Task: estimate the LDA on r2SCAN+rVV10 geometries result for a free-standing (0001) film of 7 cation layers cut from wurtzite (P63mc) ZnO (2×2 cell, with 2 × (OH⁻ added on the positive face and H⁺ added on the negative face), doped with 1 Ga for Zn and 1 N for O per 36 Å² cell, dopants in the outermost cation layer at the polarization's positive face) (remark: the same calculation in r2SCAN+rVV10 missed its lab check).
Answer: segregation energy from the film's middle (negative if favorable) -0.300 eV per Ga